{"formula": "arsenopyrite-type AsFeSe", "xc": "r2SCAN+rVV10", "net moment [μB per atom]": 0.00}
{"formula": "CdHgTe2(11-20)", "sg": "R3m, #160", "xc": "DFT (r2SCAN)", "surface energy [J/m²]": 0.21}
{"formula": "La2Te5", "sg": "Cmcm, #63", "xc": "r2SCAN+rVV10, with independent particles", "film's extinction coefficient k at 365 nm": 1.54, "film's refractive index n at 365 nm": 2.91}
{"formula": "Ga4MnS8Zn", "sg": "P-4, #81", "xc": "hybrid DFT (HSE06)", "calculated least direct gap [eV]": 3.43, "calculated band gap with spin-orbit coupling [eV]": 3.42}
{"formula": "Mg3O8Zn5", "sg": "Pmn21, #31", "case": "temperature: 300", "xc": "DFT (r2SCAN)", "lattice thermal conductivity along c at 300 K by the Boltzmann equation in r2SCAN [W/(m K)]": 28.60}
{"formula": "As3GeNaSi2", "sg": "P63, #173", "xc": "hybrid DFT (HSE06)", "calculated band gap [eV]": 0.52}
{"formula": "CuNb3O8", "sg": "P21/c, #14", "xc": "r2SCAN, Reuss's bound at 300 K", "Reuss bulk modulus at 300 K by r2SCAN [GPa]": 127.8}
{"formula": "MgN5Ta2Ti2", "sg": "R-3m, #166", "xc": "r2SCAN, for the best-conducting or the mean polarisation", "remark": "above a zero of ε1 at 0.50 eV that is too damped to count", "energy of the lowest plasmon for the best-conducting or the mean polarisation [eV]": 2.45}
{"formula": "Pt3Rb4S5", "sg": "P63/mcm, #193", "xc": "DFT (r2SCAN)", "bulk modulus [GPa]": 28}
{"formula": "LuTe2", "sg": "C2/m, #12", "case": "temperature: 300", "xc": "Boltzmann equation in the hybrid HSE06", "mean lattice thermal conductivity at 300 K by the Boltzmann equation in HSE06 [W/(m K)]": 3.06, "lattice thermal conductivity in its worst direction at 300 K by the Boltzmann equation in HSE06 [W/(m K)]": 1.17, "ratio of the best direction's lattice thermal conductivity to the worst's at 300 K by the Boltzmann equation in HSE06": 3.54, "mean width of the phonons, as a share of their frequency, at 300 K by the Boltzmann equation in HSE06 [%]": 1.72, "share of the lattice thermal conductivity that is tunnelling between modes at 300 K by the Boltzmann equation in HSE06 [%]": 2.08}
{"formula": "NTi", "sg": "P63/mmc, #194", "measured": "NTi (Fm-3m): formation enthalpy = -334 kJ/mol", "xc": "DFT (r2SCAN)", "energy of formation [eV per atom]": -1.91}
{"formula": "Ag2Br4Hg", "sg": "Cmmm, #65", "xc": "r2SCAN+rVV10", "net moment [μB per atom]": 0.00}
{"formula": "Li4MgTe3", "sg": "R-3m, #166", "xc": "r2SCAN+rVV10", "energy of formation [eV per atom]": -1.11}
{"formula": "Na2SbBr5", "sg": "C2", "xc": "DD-RSH-CAM with spin-orbit coupling", "calculated excess of the least direct gap over the band gap by DD-RSH-CAM [eV]": 0.04}
{"formula": "vysotskite (PdS)", "measured": "band gap = 1.6 eV", "xc": "hybrid DFT (HSE06)", "calculated least direct gap [eV]": 1.07}
{"formula": "Sc3Te5Tl", "sg": "C2/m, #12", "xc": "hybrid DFT (HSE06)", "energy of formation [eV per atom]": -1.28}
{"formula": "SrTa2N4", "sg": "P21/c", "xc": "hybrid DFT (HSE06)", "energy of formation [eV per atom]": -1.18}
{"formula": "Hg7Na2", "sg": "R-3m, #166", "xc": "DFT (r2SCAN)", "bulk modulus [GPa]": 26}
{"formula": "Ca3Co4Ge4", "sg": "I-43m, #217", "xc": "DFT (r2SCAN)", "largest atomic moment [μB]": 1.04, "magnetisation [T]": 0.00, "size of the spin polarisation at Fermi level [%]": 0.00, "lead of parallel spins over the best other order [meV per magnetic atom]": -29}
{"formula": "Cu3As", "sg": "Pmmn", "xc": "DFT (r2SCAN)", "energy above competing phases [meV/atom]": 61, "states at Fermi level [per eV per atom]": 0.19}
{"formula": "NbRe5Te8", "sg": "P1, #1", "xc": "r2SCAN+rVV10", "energy of formation [eV per atom]": -0.21}
{"formula": "AgCsIn2Te4", "sg": "C2/c, #15", "xc": "r2SCAN+rVV10", "shear modulus [GPa]": 8, "Young's modulus [GPa]": 21}
{"formula": "Ca4InO5", "sg": "I4/m, #87", "xc": "DFT (r2SCAN)", "volume [Å³ per atom]": 14.0}
{"formula": "F4LiLu", "sg": "Pnma, #62", "xc": "DFT (r2SCAN)", "energy of formation [eV per atom]": -3.95}